compound, symmetry, case, method, result
Co2Te2ClBr, Pmm2, -, rVV10, spin polarization near the Fermi level -4.27 %; maximum local spin moment 0.079 Bohr magnetons
SrO2, Cmcm, "Na substituting for Sr, 1 in 16", HSE06, calculated width of the largest electronic gap close to EF 2.953 eV; calculated ε(lowest unoccupied) − ε(highest occupied) 1.419 eV; net spin magnetic moment per cell 1 Bohr magnetons; maximum local spin moment 0.340 Bohr magnetons
BeK4P2(11-20) surface, "R-3m, No. 166", 13.8 Å film, HSE06, calculated smallest direct gap 1.052 eV
Al3Ni3PtRu, "Amm2, No. 38", -, HSE06, D(E) averaged from about 0.4 eV below to about 0.4 eV above EF 0.332 states/eV per atom